Within WC, HfTiP (P-62m) is found to have a mean density of states in a window of roughly ±0.2 eV centred on EF of 0.901 states/eV per atom.
Within HSE06+D3(BJ), monoclinic C8H6Te2 (P2_1/c, no. 14) (remark: without LO-TO splitting) is found to have a top zone-centre optical mode of 3242 cm^-1.
rhombohedral Hg2 Mg3 Se1 Te4 (R3m, no. 160) was studied in SevenNet-0 (machine-learned potential), where its Hill shear modulus equals 11.47 GPa, its E_Hill equals 31.13 GPa, its C11 equals 53.06 GPa, its C12 equals 28.53 GPa, its C13 equals 25.94 GPa and its C33 equals 60.14 GPa.
Within r2SCAN+SOC, tetragonal Ir2 Np1 Si2 (P4/nmm, no. 129) (remark: not the ground state) is found to have a total magnetic moment per atom of 0.7 μB per atom.